nickel(II) stannate (NiSnO₃) (space group Pna2₁); HSE06 hybrid DFT; largest atomic moment: 1.69 μB; magnetisation: 0.00 T; lead of parallel spins over the best other order: -11 meV per magnetic atom
BYF (BaY₂F₈) (space group C2/m); r2SCAN+rVV10; energy of formation: -4.5 eV/atom
Rb4Mg4RhBi3 (space group C2/m); r2SCAN meta-GGA; bulk modulus: 19 GPa
GdBi₄CrGe₆Te₁₅ (space group P3); r2SCAN+rVV10 (remark: the magnetic order is undecided); net moment: 0.4 μB/atom
NaZrNTe (space group P4/nmm); HSEsol; energy of formation: -1.3 eV/atom
orthorhombic lanthanum indium oxide (space group Pnma); r2SCAN+rVV10; shear modulus: 61 GPa; Young's modulus: 163 GPa
CuHgPS₄(110) (space group Pna2₁); r2SCAN meta-GGA; surface energy: 0.2 J/m2
YTh5 (space group P-3m1); DFT-LDA; net moment: 0.0 μB/atom
BiAsTe₃ (space group C2/m); r2SCAN+U+rVV10; energy of formation: -0.1 eV/atom
GdAlO3 perovskite (space group Pnma); r2SCAN meta-GGA; energy of formation: -3.6 eV/atom; vs experiment: formation enthalpy = -1785 kJ/mol (perovskite, 298 K)
LiSi2BO6 (space group C2), (20-1) surface; r2SCAN meta-GGA; ionization energy: 6.7 eV
calcium scandium oxide (CaSc₂O₄) (space group Pnma), (001) surface plane; G₀W₀@r2SCAN, with the vacuum from r2SCAN; ionisation energy by G0W0 at the most stable face: 7.28 eV; electron affinity by G0W0 at the most stable face: 1.21 eV
Ga₂BAs₃(101) (space group P4₂/mnm); r2SCAN meta-GGA; surface energy: 0.6 J/m2
BaMn₂Bi₂ (space group I4/mmm); r2SCAN+rVV10; net moment: 0.0 μB/atom
CuZnTe₂ (space group R3m); optB86b-vdW; density: 5.96 g/cm³; energy above competing phases: 50 meV/atom; states at Fermi level: 0.48 per eV per atom
Ca3MoO6 (space group R3); r2SCAN+U; static permittivity: 17